Calculated properties

crystal & space group & theory & result \\
\hline
TaAl$_{2}$ & Cmcm, No. 63 & r2SCAN meta-GGA & mean Bader charge on tantalum atoms -0.68 e; mean Bader charge on aluminum atoms 0.34 e \\
CeOsSi$_{3}$ & I4mm, No. 107 & r2SCAN meta-GGA & mean Bader charge on cerium atoms 1.55 e; mean Bader charge on osmium atoms -2.12 e; mean Bader charge on silicon atoms 0.19 e \\
Ba$_{8}$P$_{5}$I & I$\bar{4}$, No. 82 & r2SCAN+rVV10 & mean Bader charge on barium atoms 1.28 e; mean Bader charge on phosphorus atoms -1.88 e; mean Bader charge on iodine atoms -0.84 e \\
Ti$_{2}$FeCoPt$_{2}$Al$_{2}$ & P$\bar{4}$m2, No. 115 & r2SCAN meta-GGA & mean Bader charge on titanium atoms 1.48 e; mean Bader charge on iron atoms -0.56 e; mean Bader charge on cobalt atoms -0.60 e; mean Bader charge on platinum atoms -2.72 e; mean Bader charge on aluminum atoms 1.82 e \\
ZrAl3 & Pmmn & r2SCAN meta-GGA & mean Bader charge on zirconium atoms 0.91 e; mean Bader charge on aluminum atoms -0.30 e \\
Cs$_{2}$RbNpBr$_{6}$ & P2$_{1}$/c, No. 14 & r2SCAN+U & mean Bader charge on cesium atoms 0.87 e; mean Bader charge on rubidium atoms 0.85 e; mean Bader charge on neptunium atoms 2.00 e; mean Bader charge on bromine atoms -0.77 e \\
BaRh$_{2}$Si$_{2}$ & Fddd, No. 70 & r2SCAN meta-GGA & mean Bader charge on barium atoms 1.32 e; mean Bader charge on rhodium atoms -1.20 e; mean Bader charge on silicon atoms 0.54 e \\
NaSi2P3 & C2 & r2SCAN meta-GGA & mean Bader charge on sodium atoms 0.86 e; mean Bader charge on silicon atoms 2.09 e; mean Bader charge on phosphorus atoms -1.68 e \\
Mg$_{3}$ZrRh$_{4}$ & P4/mmm, No. 123 & r2SCAN meta-GGA & mean Bader charge on magnesium atoms 1.58 e; mean Bader charge on zirconium atoms 1.63 e; mean Bader charge on rhodium atoms -1.59 e \\
Ca6Ga2Sn & Immm & r2SCAN meta-GGA & mean Bader charge on calcium atoms 1.21 e; mean Bader charge on gallium atoms -2.39 e; mean Bader charge on tin atoms -2.50 e \\
BaReF$_{8}$ & P4/nmm, No. 129 & r2SCAN meta-GGA & mean Bader charge on barium atoms 1.81 e; mean Bader charge on rhenium atoms 3.26 e; mean Bader charge on fluorine atoms -0.63 e \\
K2MnInCl6 & P-1 & r2SCAN+U+rVV10 & mean Bader charge on potassium atoms 0.88 e; mean Bader charge on manganese atoms 1.44 e; mean Bader charge on indium atoms 1.27 e; mean Bader charge on chlorine atoms -0.74 e \\
MnCo2Zn & P4/mmm & r2SCAN meta-GGA & mean Bader charge on manganese atoms 0.50 e; mean Bader charge on cobalt atoms -0.29 e; mean Bader charge on zinc atoms 0.08 e \\
Ti6RhGa5 & Immm & r2SCAN meta-GGA & mean Bader charge on titanium atoms 1.05 e; mean Bader charge on rhodium atoms -1.62 e; mean Bader charge on gallium atoms -0.93 e \\
Rb$_{4}$Ac$_{3}$PuTe$_{8}$ & R$\bar{3}$m, No. 166 & r2SCAN+rVV10 & mean Bader charge on rubidium atoms 0.79 e; mean Bader charge on actinium atoms 1.92 e; mean Bader charge on plutonium atoms 1.66 e; mean Bader charge on tellurium atoms -1.32 e \\
K$_{4}$ZnAs$_{2}$ & R$\bar{3}$m, No. 166 & r2SCAN+rVV10 & mean Bader charge on potassium atoms 0.75 e; mean Bader charge on zinc atoms 0.01 e; mean Bader charge on arsenic atoms -1.51 e \\
Ag$_{2}$CdCl$_{4}$ & I$\bar{4}$2m, No. 121 & r2SCAN+rVV10 & mean Bader charge on silver atoms 0.57 e; mean Bader charge on cadmium atoms 1.17 e; mean Bader charge on chlorine atoms -0.58 e \\
ordered SrTe$_{0.75}$Se$_{0.25}$ & P2/c, No. 13 & r2SCAN+rVV10 & mean Bader charge on strontium atoms 1.49 e; mean Bader charge on tellurium atoms -1.48 e; mean Bader charge on selenium atoms -1.53 e \\
LaCu$_{2}$Al$_{4}$ & Pnma, No. 62 & r2SCAN meta-GGA & mean Bader charge on lanthanum atoms 1.37 e; mean Bader charge on copper atoms -2.29 e; mean Bader charge on aluminum atoms 0.80 e \\
BaMnIrP2 & I-4m2 & r2SCAN meta-GGA & mean Bader charge on barium atoms 1.33 e; mean Bader charge on manganese atoms 0.82 e; mean Bader charge on iridium atoms -0.58 e; mean Bader charge on phosphorus atoms -0.78 e \\
ordered Ag$_{3}$In$_{0.8}$Ga$_{0.2}$ & P4/mmm, No. 123 & r2SCAN meta-GGA & mean Bader charge on silver atoms -0.13 e; mean Bader charge on indium atoms 0.44 e; mean Bader charge on gallium atoms 0.25 e \\
Ca$_{2}$Fe$_{5}$B$_{4}$ & Fmmm, No. 69 & r2SCAN meta-GGA & mean Bader charge on calcium atoms 1.36 e; mean Bader charge on iron atoms 0.10 e; mean Bader charge on boron atoms -0.80 e \\
Sr$_{3}$Hf$_{2}$TiO$_{9}$ & P$\bar{3}$m1, No. 164 & r2SCAN meta-GGA & mean Bader charge on strontium atoms 1.64 e; mean Bader charge on hafnium atoms 2.67 e; mean Bader charge on titanium atoms 2.37 e; mean Bader charge on oxygen atoms -1.40 e \\
ZnCo$_{4}$O$_{8}$ & C2/m, No. 12 & r2SCAN+U & mean Bader charge on zinc atoms 1.43 e; mean Bader charge on cobalt atoms 1.59 e; mean Bader charge on oxygen atoms -0.97 e \\